First-principles data

Mg4Rh2Ag3(10-10) surface (space group P-3m1), film thickness 11.5 Å; PBEsol+DMFT; maximum long-time d-shell magnetic moment in the paramagnetic phase: 0.057 Bohr magnetons; maximum equal-time d-shell moment: 0.960 Bohr magnetons; ratio of the quasiparticle effective mass to the band mass: 1.061